First-principles data

Crystal	Space group	Theory	Result
AgNiPuO6	P-31c	r2SCAN+U	plasma frequency ω<sub>p</sub> 0.46 eV; Fermi velocity v<sub>F</sub> (rms) 0.99 ×10⁵ m/s; λ × ρ<sub>0</sub> 249 ×10⁻¹⁶ Ω m²; min. plasma freq. 0.37 eV; ω<sub>p</sub>,max 0.60 eV; ρλ along the most favorable axis 162 ×10⁻¹⁶ Ω m²
La<sub>8</sub>SiAs<sub>3</sub>Te<sub>4</sub>	R-3m, rhombohedral	r2SCAN+rVV10	plasma frequency ω<sub>p</sub> 3.45 eV; Fermi velocity v<sub>F</sub> (rms) 6.04 ×10⁵ m/s; λ × ρ<sub>0</sub> 25.7 ×10⁻¹⁶ Ω m²; min. plasma freq. 3.14 eV; ω<sub>p</sub>,max 3.59 eV; ρλ along the most favorable axis 24.0 ×10⁻¹⁶ Ω m²
Ba<sub>5</sub>Zn<sub>4</sub>In	P4/mmm, tetragonal	r²SCAN	plasma frequency ω<sub>p</sub> 4.09 eV; Fermi velocity v<sub>F</sub> (rms) 5.75 ×10⁵ m/s; λ × ρ<sub>0</sub> 17.6 ×10⁻¹⁶ Ω m²; min. plasma freq. 3.67 eV; ω<sub>p</sub>,max 4.28 eV; ρλ along the most favorable axis 15.6 ×10⁻¹⁶ Ω m²
gadolinium antimonide (GdSb)	Fm-3m, cubic	r2SCAN+rVV10	plasma frequency ω<sub>p</sub> 1.92 eV; Fermi velocity v<sub>F</sub> (rms) 6.05 ×10⁵ m/s; λ × ρ<sub>0</sub> 82.1 ×10⁻¹⁶ Ω m²
La<sub>3</sub>Ni<sub>3</sub>Al<sub>2</sub>	Pnma, orthorhombic	r²SCAN	plasma frequency ω<sub>p</sub> 2.01 eV; Fermi velocity v<sub>F</sub> (rms) 2.13 ×10⁵ m/s; λ × ρ<sub>0</sub> 27.5 ×10⁻¹⁶ Ω m²; min. plasma freq. 1.81 eV; ω<sub>p</sub>,max 2.31 eV; ρλ along the most favorable axis 22.5 ×10⁻¹⁶ Ω m²
Y3Fe2Ir4	P-1	r²SCAN	plasma frequency ω<sub>p</sub> 2.51 eV; Fermi velocity v<sub>F</sub> (rms) 2.68 ×10⁵ m/s; λ × ρ<sub>0</sub> 23.1 ×10⁻¹⁶ Ω m²; min. plasma freq. 2.06 eV; ω<sub>p</sub>,max 2.87 eV; ρλ along the most favorable axis 19.1 ×10⁻¹⁶ Ω m²
Ta<sub>2</sub>Nb<sub>3</sub>Au	P4/mmm, tetragonal	r²SCAN	plasma frequency ω<sub>p</sub> 5.02 eV; Fermi velocity v<sub>F</sub> (rms) 4.29 ×10⁵ m/s; λ × ρ<sub>0</sub> 9.14 ×10⁻¹⁶ Ω m²; min. plasma freq. 3.83 eV; ω<sub>p</sub>,max 5.51 eV; ρλ along the most favorable axis 7.63 ×10⁻¹⁶ Ω m²
ScMgCu<sub>4</sub>Zn<sub>2</sub>	P4/mmm, tetragonal	r²SCAN	plasma frequency ω<sub>p</sub> 5.87 eV; Fermi velocity v<sub>F</sub> (rms) 6.94 ×10⁵ m/s; λ × ρ<sub>0</sub> 10.3 ×10⁻¹⁶ Ω m²; min. plasma freq. 5.79 eV; ω<sub>p</sub>,max 5.91 eV; ρλ along the most favorable axis 10.3 ×10⁻¹⁶ Ω m²
RbTl4F12	Im-3m	r²SCAN	plasma frequency ω<sub>p</sub> 2.73 eV; Fermi velocity v<sub>F</sub> (rms) 9.41 ×10⁵ m/s; λ × ρ<sub>0</sub> 61.9 ×10⁻¹⁶ Ω m²
Ba<sub>3</sub>In<sub>2</sub>Si<sub>2</sub>	Immm, orthorhombic	r²SCAN	plasma frequency ω<sub>p</sub> 2.09 eV; Fermi velocity v<sub>F</sub> (rms) 3.78 ×10⁵ m/s; λ × ρ<sub>0</sub> 45.1 ×10⁻¹⁶ Ω m²; min. plasma freq. 0.69 eV; ω<sub>p</sub>,max 2.93 eV; ρλ along the most favorable axis 23.3 ×10⁻¹⁶ Ω m²
Mg<sub>3</sub>Au<sub>3</sub>Al<sub>2</sub>	P6<sub>3</sub>/mcm, hexagonal	r²SCAN	plasma frequency ω<sub>p</sub> 5.08 eV; Fermi velocity v<sub>F</sub> (rms) 7.54 ×10⁵ m/s; λ × ρ<sub>0</sub> 15.3 ×10⁻¹⁶ Ω m²; min. plasma freq. 4.94 eV; ω<sub>p</sub>,max 5.37 eV; ρλ along the most favorable axis 13.6 ×10⁻¹⁶ Ω m²
TaRu	Cmmm, orthorhombic	r²SCAN	plasma frequency ω<sub>p</sub> 5.90 eV; Fermi velocity v<sub>F</sub> (rms) 5.06 ×10⁵ m/s; λ × ρ<sub>0</sub> 7.61 ×10⁻¹⁶ Ω m²; min. plasma freq. 5.82 eV; ω<sub>p</sub>,max 6.01 eV; ρλ along the most favorable axis 6.84 ×10⁻¹⁶ Ω m²
Sr2RhPdIn4	Amm2	r²SCAN	plasma frequency ω<sub>p</sub> 4.27 eV; Fermi velocity v<sub>F</sub> (rms) 6.41 ×10⁵ m/s; λ × ρ<sub>0</sub> 17.9 ×10⁻¹⁶ Ω m²; min. plasma freq. 3.75 eV; ω<sub>p</sub>,max 4.56 eV; ρλ along the most favorable axis 16.0 ×10⁻¹⁶ Ω m²
Mn<sub>2</sub>Pd<sub>2</sub>PtCu<sub>2</sub>	C2/m, monoclinic	r²SCAN	plasma frequency ω<sub>p</sub> 3.91 eV; Fermi velocity v<sub>F</sub> (rms) 4.39 ×10⁵ m/s; λ × ρ<sub>0</sub> 15.6 ×10⁻¹⁶ Ω m²; min. plasma freq. 2.90 eV; ω<sub>p</sub>,max 4.93 eV; ρλ along the most favorable axis 10.6 ×10⁻¹⁶ Ω m²
Ta<sub>5</sub>Cr	C2/m, monoclinic	r²SCAN	plasma frequency ω<sub>p</sub> 5.75 eV; Fermi velocity v<sub>F</sub> (rms) 4.46 ×10⁵ m/s; λ × ρ<sub>0</sub> 6.94 ×10⁻¹⁶ Ω m²; min. plasma freq. 4.26 eV; ω<sub>p</sub>,max 7.08 eV; ρλ along the most favorable axis 4.45 ×10⁻¹⁶ Ω m²
YSc<sub>2</sub>	C2/m, monoclinic	r²SCAN	plasma frequency ω<sub>p</sub> 1.78 eV; Fermi velocity v<sub>F</sub> (rms) 2.14 ×10⁵ m/s; λ × ρ<sub>0</sub> 34.2 ×10⁻¹⁶ Ω m²; min. plasma freq. 1.23 eV; ω<sub>p</sub>,max 2.41 eV; ρλ along the most favorable axis 18.8 ×10⁻¹⁶ Ω m²